First-principles data

* FrAs₂ in C2/m, #12: r²SCAN+rVV10 volume 34.6 Å³/atom
* ScZrAuIn in P4mm, #99: DFT (r2SCAN) volume 20.8 Å³/atom
* Sc₃SiSe in P2₁/m, #11: DFT (r2SCAN) volume 22.0 Å³/atom
* Na₂LiAgCl₄ in Imma, #74: DFT (r2SCAN) volume 20.8 Å³/atom
* MoNi₅Rh₆ in Cmmm, #65: DFT (r2SCAN) volume 12.7 Å³/atom
* ordered Ba₀.₅Sr₃.₅CuCo₃O₁₂ in Amm2, #38: r²SCAN+U volume 11.4 Å³/atom
* Ti2FeRh in P4/mmm: DFT (r2SCAN) volume 14.2 Å³/atom
* Mg₅Al₉ in R3̄m, #166: DFT (r2SCAN) volume 19.0 Å³/atom